Computed values

reaction Ru(acac)2(CO)2* → Ru(acac)2(CO)* + CO* on Ru(0001) precovered with 5.0 H per nm², 1.59 nm² cell, acac: acetylacetonate by optB88-vdW//rev-vdW-DF2 (remark: the same calculation in rev-vdW-DF2 missed its lab check on clean surfaces' barriers; the search may have missed a lower arrangement of the layer) => intrinsic activation energy of the surface step, from the adsorbed reactant 0.06 eV, difference in gas-referenced transition-state energy between the covered and clean surfaces (covered − clean) 0.16 eV
SiH2Cl2(ads) → SiH2Cl(ads) + Cl(ads) on the Mo(110) surface by optB88-vdW//rev-vdW-DF2 (remark: the same calculation in rev-vdW-DF2 missed its lab check; it probably has a faster way to split) => intrinsic activation energy of the surface step, from the adsorbed reactant 0.01 eV, apparent activation energy relative to the gas-phase reactant -2.42 eV
reaction Ti(N(CH3)2)2(NH2)Cl* → Ti(N(CH3)2)2(HCl)(NH)* on N/Ti-terminated TiN(100) by optB88-vdW//rev-vdW-DF2 (remark: the same calculation in rev-vdW-DF2 missed its lab check) => intrinsic activation energy of the surface step, from the adsorbed reactant 2.55 eV
the reaction MoHCp2* → MoH(Cp)* + (Cp)* on Si-terminated tetragonal MoSi2(112) by optB88-vdW//rev-vdW-DF2 (remark: the same calculation in rev-vdW-DF2 missed its lab check) => intrinsic activation energy of the surface step, from the adsorbed reactant 1.03 eV